First-principles data

Task: estimate the RPBE//rev-vdW-DF2 result for BH₃(a) → BH₂(a) + H(a) on the Mo(321) surface with a preadsorbed boron density of 16.2 atoms/nm² (A = 1.11 nm²) (remark: not checked against measurements; the search may have missed a lower arrangement of the layer).
Answer: reaction energy (each species adsorbed separately) 0.00 eV

Q: What does optB88-vdW//rev-vdW-DF2 give for CH₃N(CH₂)CH₃* dissociation to CH₃N(CH)CH₃* + H* on the (110) face of Al-terminated D0₂₃ (ZrAl3-type) ZrAl₃ (remark: not checked against measurements)?
A: The reaction energy (each species adsorbed separately) is 0.84 eV.

Q: What does optB88-vdW//rev-vdW-DF2 give for the reaction Si2H6* → SiH3SiH2* + H* on Si-terminated MnP-type RhSi(011) (axes b < a < c) precovered with 4.4 CH2CHCH2 per nm² (1.58 nm² cell) (remark: not checked against measurements; an adsorbed state may be short-lived; the layer rearranges into a higher form than its reference, and a lower one may exist)?
A: The reaction energy (each species adsorbed separately) is -0.66 eV.

Q: What does rev-vdW-DF2 on r²SCAN+rVV10 geometries give for the reaction Si-C + H2S → Si-SH + H-C of one molecule with one Si-C bond in SiOCN (amorphous, 11 at% H, model formula Si₄₀O₄₀N₁₈C₁₀H₁₄) (minimum from a search over such bonds) (remark: the same calculation in r2SCAN+rVV10 missed its lab check on reaction energies; the glass is a bond-switching model; includes a lasting rearrangement of the glass)?
A: The reaction energy (from the free gas and the empty glass, negative if favourable) is -2.02 eV.

Q: What does HSE06-D3(BJ)//r²SCAN+rVV10 with a CCSD(T) cluster correction give for the etch step F(g) → F (on its neighbour Si), with the surface's Si-Si parted (the first reaction of F• near the Si-Si chain bond of (*Si)(*SiF)2SiF) on Si(110), with one F on each top Si atom (1.25 nm² cell) (remark: not checked against measurements)?
A: The reaction energy (from the separated reactants to the product) is -3.42 eV.

Q: What does RPBE//rev-vdW-DF2 give for the reaction Al(CH3)Cl2* → AlCl2* + CH3* on Al-terminated NiAl(100) (remark: this method puts whole depositions too far uphill)?
A: The reaction energy (each species adsorbed separately) is 0.04 eV.

Task: estimate the HSE06-D3(BJ)//r²SCAN+rVV10 result for the reaction Br* + H* → HBr(g) (recombinative desorption) at facing atoms of two dimer rows (Si-Br and Ge-H) on otherwise passivated Si(001)-(2×1):H surface (simulation cell of area 2.36 nm²) (remark: not checked against measurements).
Answer: reaction energy (to the separated products) 3.04 eV

Q: What does HSE06-D3(BJ)//r²SCAN+rVV10 give for the ligand transfer F* + HBr → Br* + HF, which hands Br to a top Zr atom (originally bonded to 5 F and 3 O) on fluorinated (-111) facet of m-ZrO₂ carrying 18.0 F per square nanometre (cell area 1.33 nm²) (remark: not checked against measurements; the ligand ends on another atom; the starting site has a lower form; the surface is metastable, as it has a lower form)?
A: The reaction energy (from the most strongly bound state found to the separated products) is 0.73 eV.